First-principles data

When cubic BaAsO3 (space group Fm-3m, No. 225) is calculated with GW (G0W0 from r2SCAN), the computed band gap is 1.41 eV.
When hexagonal KAgTe (space group P-6m2, No. 187) is calculated with r2SCAN meta-GGA, the computed band gap is 0.71 eV.
We ran HSE06 hybrid DFT on cubic ordered Hf0.5Ti0.5Ta2 (space group F-43m, No. 216) (at the lattice parameters of HfZrTa4) and found that its computed band gap is 0.00 eV.
We ran HSE06 hybrid DFT on tetragonal WMo8 (space group I4/mmm, No. 139) (under biaxial strain of +2.4% in the (100) plane) and found that its computed band gap is 0.00 eV.
We ran AM05 on ZrHfRu2 (space group Fm-3m) (on the lattice of ZrNbRu2) and found that its computed band gap is 0.00 eV.
When CdSc2ZrO (space group P4/mmm) is calculated with GGA-PBEsol, the computed band gap is 0.00 eV.
When Rh3Cu6InSn2 (space group C2/m) is calculated with optB88-vdW, the computed band gap is 0.00 eV.
When monoclinic Mg2Zn4S2TeSe3 (space group C2, No. 5) is calculated with HISS, the computed band gap is 2.95 eV.
When Si (Cmcm) is measured, the band gap is 1.3 eV (open-framework Si24, quasidirect). When open-framework elemental silicon (Si24) (space group Cmcm, No. 63) is calculated with evGW0@r2SCAN, the computed band gap is 1.05 eV.
We ran BEEF-vdW on tetragonal SrMgHfPt2 (space group I-4m2, No. 119) and found that its computed band gap is 0.00 eV.
When PtSnSeS2 (space group C2/m) is calculated with rVV10, the computed band gap is 0.72 eV.
Experimentally, unstrained BaSi2 (orthorhombic) has a band gap of 1.3 eV (polycrystal, resistivity vs temperature). We ran HSEsol on EuGe2-type barium silicide (under biaxial strain of +0.75% in the (0001) plane) and found that its computed band gap is 0.00 eV.
We ran GGA-PBEsol on rhombohedral In2GaAlAs4 (space group R3m, No. 160) and found that its computed band gap is 0.00 eV.
When trigonal Mg2Zn4S5Se (space group P3m1, No. 156) is calculated with GW (G0W0 from r2SCAN), the computed band gap is 3.22 eV.
When trigonal Cs2LaAgI6 (space group P-3m1, No. 164) is calculated with vdW-DF3-opt1, the computed band gap is 2.27 eV.
When rhombohedral ZnPbF6 (space group R-3, No. 148) (+1% strain applied along the [1-100] axis) is calculated with PBE0+SOC, the computed band gap is 4.95 eV.